According to transition-state theory on r²SCAN+rVV10, the reaction MoCl5 → MoCl4* + Cl* at a full inhibitor layer of trimethoxy(propyl)silane (bound by Si(nPr)(OMe)3 + H* → SiC5H13O2* + CH4O; 2.5 per nm²) on non-crystalline HfO<sub>2</sub> with 6.7 surface OH groups per square nanometer (1.19 nm² cell, gas at 10 Pa) (remark: not checked against measurements; a product has no bond to the surface, and might desorb; a surface atom is drawn up, over an unknown barrier; from a constrained structure, not a true saddle; one patch of a glass that a learned potential made; with estimated vibrations) has a log k<sub>b</sub> (base 10, backward reaction, s⁻¹) at 400 °C of -10.5.